diamond cubic Si, vanadium at an interstitial site, overall spin moment 3 μB when the defect charge is +2, 4 μB when it is +1 / DD-r2SCAN (remark: this level is far from its measurements; such values missed their lab check) / relaxation energy (charge +2, from the geometry of charge +1): 0.02 eV / Huang Rhys factor (charge +2, from the geometry of charge +1): 0.58 / effective phonon energy (charge +2, along the +2/+1 configuration coordinate): 32 meV / relaxation energy (charge +1, from the geometry of charge +2): 0.02 eV / Huang Rhys factor (charge +1, from the geometry of charge +2): 0.57 / effective phonon energy (charge +1, along the +2/+1 configuration coordinate): 32 meV